When Na$_3$AlP$_2$ [No. 72] is calculated with AMSET without the carriers' screening of phonons (r²SCAN's bands fitted to HSE06's, with spin-orbit coupling), the mobility of holes at 600 K by AMSET is 2 cm²/(V s), the peak power factor with holes at 600 K by AMSET is 7.2 μW/(cm K²), the Seebeck coefficient with 10¹⁹ holes per cm³ at 600 K by AMSET is 548 μV/K, the peak figure of merit with holes at 600 K for an assumed lattice is 0.36, the mobility of holes at 600 K by AMSET along the second-best axis is 1 cm²/(V s) and the rate at which polar phonons scatter holes in the pure crystal at 600 K is 561.0 per ps. When AgGaTeS [Cc] is calculated with AMSET without the carriers' screening of phonons (r²SCAN's bands fitted to HSE06's, with spin-orbit coupling), the mobility of holes at 600 K by AMSET is 23 cm²/(V s), the peak power factor with holes at 600 K by AMSET is 5.4 μW/(cm K²), the Seebeck coefficient with 10¹⁹ holes per cm³ at 600 K by AMSET is 327 μV/K, the peak figure of merit with holes at 600 K for an assumed lattice is 0.25, the mobility of holes at 600 K by AMSET along the second-best axis is 16 cm²/(V s) and the rate at which polar phonons scatter holes in the pure crystal at 600 K is 104.7 per ps.